Compound & Space group & System & Theory & Remark & Result & measured \\
\hline
Th2S3-type titanium(III) oxide & Pnma, no. 62 & - & HSE06 hybrid DFT & - & calculated maximum bandgap in the neighbourhood of the Fermi energy 1.832 eV; calculated E_LUMO − E_HOMO 0.958 eV & Ti2O3 (corundum, R-3c): band gap 0.1 eV (approximate, low-temperature insulating phase) \\
barium calcium arsenide (BaCaAs2) & P-6m2, no. 187 & Ge-for-As substitution (Ge_As), site fraction 1/16 & PBEsol+D3 & doubtful: it includes the strain energy of another functional's geometry & substitution energy E_sub 1.49 eV & - \\
intermetallic Co2CuAg4Al & P4mm, no. 99 & - & GGA-PBEsol & - & V/N 14.1 Å3/atom & - \\
HfGeO4 (hafnium germanate) & P4/nbm, no. 125 & (100) slab, 7.6 Å thick film & GGA-PBEsol & - & electron affinity 4.08 eV & - \\
Heusler Ni2LiGe & - & Cu-for-Ni substitution (Cu_Ni), site fraction 1/16 & r2SCAN+rVV10 & - & substitution energy E_sub 0.38 eV & - \\
SnSi5C3Ge3 & Pmm2, no. 25 & neutral vacancy on the C sublattice (V_C) (site 3 of 3), 48-atom simulation cell & HSE06 hybrid DFT & - & DOS near EF (about ±0.4 eV) 0.112 states/eV per atom & - \\
Zn6S5Te & R3, no. 146 & - & r2SCAN meta-GGA & - & calculated maximum bandgap in the neighbourhood of the Fermi energy 2.248 eV; calculated E_LUMO − E_HOMO 2.248 eV & - \\
yttrium aluminum nitride (YAlN2) & Pna2_1, no. 33 & (010) slab, 7.0 Å thick film & optB88-vdW & - & ionisation energy 4.21 eV & - \\